Within HSE06 on r2SCAN geometries, an In atom (bonded to 6 O; 3.73 Å from the defect) at an O vacancy holding one H (charge +1; as H on metal; the missing O was bonded to 4 In; nearest metals In at 2.1 Å, In at 2.1 Å, In at 2.4 Å, In at 2.5 Å and In at 3.6 Å) in amorphous InZnO_x (In/Zn = 1/1) (remark: such values missed their lab check, which had only other elements; a learned potential made the glass) is found to have a ¹¹⁵In quadrupolar coupling constant C_Q of 167 MHz.
An In atom (bonded to 6 O; to 5 O without the defect; 2.88 Å from the defect) at interstitial H (charge -1; as a hydroxyl; nearest metals Ga at 2.4 Å, Zn at 2.6 Å, Ga at 2.6 Å, In at 2.7 Å and In at 2.9 Å) in amorphous InGaZnO4 cooled from the melt at 3 K/ps was studied in r²SCAN (remark: such values missed their lab check, which had only other elements; a learned potential made the glass; metals trap two of the electrons, and in HSE06 such forms are almost never as stable as charge +1; includes a lasting rearrangement of the glass; the sign means little, as η is near 1), where its ¹¹⁵In quadrupolar coupling constant C_Q equals 81 MHz and its η (EFG) equals 0.94.
Within r²SCAN, an In atom (bonded to 7 O; to 6 O without the defect; 2.66 Å from the defect) at interstitial H (charge +1; as a hydroxyl; nearest metals In at 2.6 Å, In at 2.7 Å, In at 2.8 Å, Ga at 2.9 Å and In at 3.5 Å) in amorphous InGaO_x (In/Ga = 3/1) (remark: such values missed their lab check, which had only other elements; a learned potential made the glass) is found to have a ¹¹⁵In quadrupolar coupling constant C_Q of 242 MHz and a η (EFG) of 0.45.
An In atom (bonded to 6 O; 3.83 Å from the defect) at an O vacancy holding two H (charge +2; as one H on metal and a hydroxyl; the missing O was bonded to 2 In, 1 Ga and 1 Zn; nearest metals Zn at 1.9 Å, In at 2.2 Å, Ga at 2.4 Å, In at 2.6 Å and Zn at 3.2 Å) in amorphous 2:1:2 indium-gallium-zinc oxide was studied in LAK on r2SCAN geometries (remark: such values missed their lab check, which had only other elements; a learned potential made the glass), where its ¹¹⁵In quadrupolar coupling constant C_Q equals 200 MHz.